At the r2SCAN meta-GGA level, As incorporated on the Se sublattice (As_Se) in Cd3SeTe2 (Cc) (1 of 6 replaced) shows a substitution energy of 2.06 eV.

At the BEEF-vdW level, Zr4C2NO (Cmmm) shows a volume per atom of 12.7 Å³ per atom.